{"formula": "vapor-phase AlBr3(CO) splitting into neutral AlBr3 and CO fragments", "xc": "ωB97M-V//ωB97X-D3(BJ)", "remark": "not checked against measurements", "BDE(0 K) [eV]": 0.43}
{"formula": "Rh(acac)(cod) adsorbed on Rh(211) precovered with 11.2 H per nm²", "case": "1.78 nm² cell, acac: acetylacetonate, cod: 1,5-cyclooctadiene", "xc": "optB88-vdW//rev-vdW-DF2", "remark": "the same calculation in rev-vdW-DF2 missed its lab check on clean surfaces", "E_ad (negative = bound) [eV]": -2.10, "ΔΔE_ads vs. clean surface (positive = weaker binding) [eV]": 0.92}
{"formula": "interface between Si4O5N2 and Si(001)", "case": "Si dangling bond (backed by three Si, a model of the Pb1 centre) near the interface, 1.0 Å into the Si from interface 2, total charge -1, reaction: Si-H → bare Si + H in a nearby bond", "xc": "HSE06 hybrid DFT", "remark": "one path at one site in one model; a carrier stays in the bands, so the reacting atoms have another charge; this method missed its lab check", "ΔE‡ (forward) [eV]": 2.48}
{"formula": "O_Si in IrSi(011) (Si termination, depth 2.7 Å)", "case": "indexed with b < a < c, O off-site after relaxation", "xc": "BEEF-vdW on rescaled rev-vdW-DF2 geometries", "remark": "the same calculation in rev-vdW-DF2 missed its lab check on pure metals", "substitution energy ΔE_sub (O reservoir: H2O gas minus H2, Si reservoir: solid Si) [eV]": 5.04, "energy of the impurity at this site relative to the same kind of site 4.5 Å deep (negative means more stable here) [eV]": 0.27}
{"formula": "the reaction SiF4* → SiF3* + F* on Si-terminated TaSi2(10-12)", "xc": "r2SCAN+rVV10//rev-vdW-DF2", "remark": "not checked against measurements", "reaction energy with each species adsorbed separately [eV]": -0.18}
{"formula": "bulk MgCl2 crystal", "sg": "R-3m", "case": "etch reaction MgCl2(s) + 2 NH3(g) → Mg(NH2)2(g) + 2 HCl(g)", "xc": "rev-vdW-DF2//r2SCAN+rVV10", "remark": "only r2SCAN+rVV10 has a lab check's verdict", "energy change of the overall reaction per etched atom [eV]": 5.30}
{"formula": "parallel bilayer InSe with AbbA BccB stacking", "case": "out-of-plane pressure of 8 GPa, stacking labeled bottom to top, anions in uppercase", "xc": "HSE06 on r2SCAN+rVV10 geometries", "remark": "not checked against measurements", "theoretical electronic band gap [eV]": 1.5}
{"formula": "H-covered In0.5Ga0.5P(001), 2×2 reconstructed", "case": "reaction CH3(g) + H* → CH4(g) (abstraction by a radical) at a surface P atom, dimers with one H each, 1.28 nm² simulation cell", "xc": "r2SCAN+rVV10", "remark": "this method missed its lab check on barriers; no saddle was found; one random arrangement of the alloy", "ΔE‡ (from the start of the path) [eV]": 0.00, "maximum uphill energy along the full pathway through desorption, from any state to any later one [eV]": 0.15}
{"formula": "an interstitial H2 molecule in amorphous In-Zn oxide (In:Zn = 1:5)", "case": "mean over sites beside voids, Fermi level at the conduction band minimum, against H2 gas", "xc": "DD-PBE0", "remark": "a learned potential made the glass; not checked against measurements", "formation energy E_f of the intact H2 molecule with charge 0 [eV]": 0.52}
{"formula": "amorphous In-Ga-Zn oxide (In:Ga:Zn = 4:2:3)", "case": "O atom (of a hydroxyl; neighbours In at 2.08 Å (which has 5 O), In at 2.10 Å (6 O); H at 1.013 Å; 1.01 Å from the defect) at interstitial H (charge -1; as a hydroxyl; nearest metals In at 2.6 Å, In at 2.7 Å, In at 2.8 Å, In at 2.8 Å and Zn at 3.1 Å)", "xc": "HSE06 ΔSCF on r2SCAN geometries", "remark": "a learned potential made the glass; it may ionize in a larger cell; metals trap two of the electrons, and in HSE06 such forms are almost never as stable as charge +1; includes a lasting rearrangement of the glass; without the cell's charged background, about 0.2 eV higher per unit of positive charge", "ΔE_B(O 1s) with respect to the pristine-film O average [eV]": 0.63}
{"formula": "the gas-phase reaction [In(NEtMe)]2 → 2 In(NEtMe)", "xc": "ωB97M(2)//PBE0-D3(BJ)", "remark": "not checked against measurements", "ΔH_298K of dissociation [kJ mol⁻¹]": 118.3}
{"formula": "amorphous In-Ga-Zn oxide (In:Ga:Zn = 3:1:2)", "case": "O atom (bonded to 2 In and 1 Ga; 2.82 Å from the defect) at an O vacancy holding two H (charge +2; as one H on metal and a hydroxyl; the missing O was bonded to 4 In; nearest metals In at 2.0 Å, In at 2.2 Å, In at 2.3 Å, In at 2.5 Å and Ga at 3.5 Å)", "xc": "r2SCAN meta-GGA", "remark": "not checked against measurements; a learned potential made the glass; includes a lasting rearrangement of the glass; without the cell's charged background, about 0.2 eV higher per unit of positive charge; with the core hole its sign may differ", "O 1s XPS binding energy shift (initial-state approximation) referenced to the mean of all O sites in the defect-free film [eV]": 0.70, "ΔE_B(O 1s, initial state) with respect to the same site in the defect-free cell [eV]": 0.24}
{"formula": "gas-phase reaction Ru(hfac)2 → Ru(hfac) + hfac", "case": "hfac: hexafluoroacetylacetonato", "xc": "PBE0-D3(BJ)", "remark": "not checked against measurements; a ground state's spin is unsure", "BDE at 298 K [kJ mol⁻¹]": 450.3, "entropy of reaction at 298 K and 1 bar [J/(mol K)]": 228}
{"formula": "a single Ru adatom on Ru(0001) under 3% of biaxial compression", "xc": "DFT (PBEsol)", "remark": "not checked against measurements; functionals disagree on its spin", "minimum activation energy for surface diffusion by hopping [eV]": 0.448}
{"formula": "rock-salt CTa", "case": "substitutional vanadium impurity at the Ta site", "xc": "RPBE", "remark": "not checked against measurements", "isotropic elastic dipole (positive for lattice expansion) [eV]": -6.4}
{"formula": "gas-phase insertion pathway from SiF4 + SiH2 to SiH2FSiF3", "xc": "PBE0-D3(BJ)//ωB97X-D3(BJ)", "remark": "the same calculation in ωB97M-V missed its lab check on activation energies", "enthalpy of activation at 298 K (singlet pathway, from separated reactants) [kJ mol⁻¹]": -0.9}